Computed values

nickel boride (NiB) (Cmcm), Br incorporated on the B sublattice, 1 in every 12 substituted
functional: PET-MAD-S 1.6 (machine-learned potential)
substitution energy: 6.07 eV

magnesium yttrium telluride (MgY$_{2}$Te$_{4}$) (I4$_{1}$/amd), Bi incorporated on the Mg sublattice, 1 in every 4 substituted
functional: PBEsol
substitution energy: 2.42 eV

intermetallic BaLa$_{3}$In$_{2}$ (Pmc2$_{1}$), Sn incorporated on the In sublattice (10-fold site), 1 in every 8 substituted
functional: r²SCAN
substitution energy: -0.64 eV

LaYPt2 (Amm2), Zr substituting for La, 1 in 6
functional: r2SCAN+D3(BJ)-ATM
substitution energy: 0.43 eV